Computed values

We ran HLE17 on Si2SSe3 (C2/m) (C2/m order with 50% unlike pairs) and found that its mean electron effective mass is 1.15 electron masses.